Q: What does r²SCAN give for Pd3B (space group Pnma, orthorhombic)?
A: The elastic tensor component C44 is 33.2 GPa, the elastic tensor component C55 is 67.7 GPa and the elastic tensor component C66 is 60.3 GPa.

Q: What does r²SCAN give for ordered RuSb1.5P0.5 (space group Pm, monoclinic)?
A: The elastic tensor component C11 is 259 GPa, the elastic tensor component C12 is 87.7 GPa, the elastic tensor component C13 is 94.0 GPa, the elastic tensor component C22 is 228 GPa, the elastic tensor component C23 is 39.3 GPa and the elastic tensor component C33 is 312 GPa.

Task: estimate the r²SCAN+rVV10 result for C28H28Cl2Sn2 (space group P-1).
Answer: elastic tensor component C11 9.8 GPa, elastic tensor component C12 11.7 GPa, elastic tensor component C13 6.8 GPa, elastic tensor component C22 20.5 GPa, elastic tensor component C23 6.9 GPa and elastic tensor component C33 16.2 GPa

Task: estimate the r²SCAN result for SrB4O6F2 (space group P-1, triclinic).
Answer: elastic tensor component C45 0.0 GPa, elastic tensor component C46 0.6 GPa and elastic tensor component C56 -1.5 GPa

Task: estimate the r²SCAN+rVV10 result for cyclopentadienylzirconium tribromide (space group P-1, triclinic).
Answer: elastic tensor component C45 2.4 GPa, elastic tensor component C46 -0.7 GPa and elastic tensor component C56 -0.9 GPa

Task: estimate the r²SCAN+U result for brownmillerite Sr2MnGaO5.
Answer: elastic tensor component C44 67.3 GPa, elastic tensor component C55 66.6 GPa and elastic tensor component C66 71.2 GPa

Task: estimate the r²SCAN result for Y8P3SeS4 (space group R-3m, rhombohedral).
Answer: elastic tensor component C11 167 GPa, elastic tensor component C12 45.7 GPa, elastic tensor component C13 62.6 GPa, elastic tensor component C33 146 GPa, elastic tensor component C44 77.6 GPa and elastic tensor component C14 -23.8 GPa

Task: estimate the r²SCAN+U+rVV10 result for MnSeO4·5H2O (space group P-1, triclinic).
Answer: elastic tensor component C24 0.9 GPa, elastic tensor component C25 -4.1 GPa, elastic tensor component C26 -3.8 GPa, elastic tensor component C34 -3.8 GPa, elastic tensor component C35 -3.9 GPa and elastic tensor component C36 -2.0 GPa

Task: estimate the r²SCAN result for distorted antiperovskite Ca3AsN.
Answer: elastic tensor component C11 125 GPa, elastic tensor component C12 28.5 GPa, elastic tensor component C13 35.1 GPa, elastic tensor component C22 136 GPa, elastic tensor component C23 37.5 GPa and elastic tensor component C33 125 GPa

Task: estimate the r²SCAN result for ZrCuZn2 (space group Cmcm, orthorhombic).
Answer: elastic tensor component C44 57.5 GPa, elastic tensor component C55 109 GPa and elastic tensor component C66 40.5 GPa

Task: estimate the r²SCAN+rVV10 result for K2Y2ZrSe6 (space group C2/m, monoclinic).
Answer: elastic tensor component C44 18.2 GPa, elastic tensor component C55 18.0 GPa, elastic tensor component C66 30.3 GPa, elastic tensor component C15 -8.0 GPa, elastic tensor component C25 6.9 GPa and elastic tensor component C35 -0.8 GPa

Task: estimate the r²SCAN result for Nb2CoIrSn2 (space group Pm, monoclinic).
Answer: elastic tensor component C11 279 GPa, elastic tensor component C12 125 GPa, elastic tensor component C13 127 GPa, elastic tensor component C22 276 GPa, elastic tensor component C23 125 GPa and elastic tensor component C33 278 GPa

Q: What does r²SCAN+U give for V2OF5 (space group P1, triclinic)?
A: The elastic tensor component C24 is -26.0 GPa, the elastic tensor component C25 is -1.5 GPa, the elastic tensor component C26 is -3.7 GPa, the elastic tensor component C34 is 5.1 GPa, the elastic tensor component C35 is -7.0 GPa and the elastic tensor component C36 is 0.7 GPa.

Q: What does r²SCAN+rVV10 give for mercuric amidochloride (space group Pmma, orthorhombic)?
A: The elastic tensor component C44 is 17.7 GPa, the elastic tensor component C55 is 5.9 GPa and the elastic tensor component C66 is 8.4 GPa.

Task: estimate the r²SCAN result for Zr6FeCo (space group Amm2, orthorhombic).
Answer: elastic tensor component C11 134 GPa, elastic tensor component C12 86.4 GPa, elastic tensor component C13 82.7 GPa, elastic tensor component C22 166 GPa, elastic tensor component C23 62.1 GPa and elastic tensor component C33 139 GPa

Q: What does r²SCAN+rVV10 give for Cd3BeTe4 (space group P-43m, cubic)?
A: The elastic tensor component C11 is 61.5 GPa, the elastic tensor component C12 is 38.8 GPa and the elastic tensor component C44 is 23.6 GPa.

Q: What does r²SCAN give for Zr3NbGa2C2 (space group P3m1, trigonal)?
A: The elastic tensor component C11 is 275 GPa, the elastic tensor component C12 is 71.2 GPa, the elastic tensor component C13 is 95.2 GPa, the elastic tensor component C33 is 243 GPa, the elastic tensor component C44 is 104 GPa and the elastic tensor component C14 is -0.6 GPa.

Task: estimate the r²SCAN result for Zr8C3O2 (space group C2/m, monoclinic).
Answer: elastic tensor component C11 296 GPa, elastic tensor component C12 96.8 GPa, elastic tensor component C13 99.4 GPa, elastic tensor component C22 302 GPa, elastic tensor component C23 113 GPa and elastic tensor component C33 315 GPa

Task: estimate the r²SCAN result for MnRh5S (space group P4/mmm, tetragonal).
Answer: elastic tensor component C11 318 GPa, elastic tensor component C12 180 GPa, elastic tensor component C13 151 GPa, elastic tensor component C33 355 GPa, elastic tensor component C44 82.7 GPa and elastic tensor component C66 151 GPa

Task: estimate the r²SCAN result for W2MoAl (space group Ama2, orthorhombic).
Answer: elastic tensor component C11 520 GPa, elastic tensor component C12 128 GPa, elastic tensor component C13 129 GPa, elastic tensor component C22 443 GPa, elastic tensor component C23 193 GPa and elastic tensor component C33 445 GPa

Q: What does r²SCAN give for diyttrium carbide (space group P63/mmc, hexagonal) (remark: elastically unstable)?
A: The elastic tensor component C11 is 160 GPa, the elastic tensor component C12 is 43.5 GPa, the elastic tensor component C13 is 3.0 GPa, the elastic tensor component C33 is 118 GPa and the elastic tensor component C44 is -4.9 GPa.

Task: estimate the r²SCAN result for BaBiO(AsO4) (space group C2/m) (remark: elastically unstable).
Answer: elastic tensor component C11 128 GPa, elastic tensor component C12 79.5 GPa, elastic tensor component C13 35.7 GPa, elastic tensor component C22 105 GPa, elastic tensor component C23 19.8 GPa and elastic tensor component C33 79.5 GPa

Task: estimate the r²SCAN result for La3Y2Au3 (space group Immm, orthorhombic).
Answer: elastic tensor component C11 91.0 GPa, elastic tensor component C12 43.9 GPa, elastic tensor component C13 46.9 GPa, elastic tensor component C22 77.5 GPa, elastic tensor component C23 42.0 GPa and elastic tensor component C33 85.3 GPa

Q: What does r²SCAN+rVV10 give for Y2NiSb4 (space group P-4m2, tetragonal)?
A: The elastic tensor component C11 is 137 GPa, the elastic tensor component C12 is 73.5 GPa, the elastic tensor component C13 is 41.3 GPa, the elastic tensor component C33 is 121 GPa, the elastic tensor component C44 is 31.4 GPa and the elastic tensor component C66 is 61.0 GPa.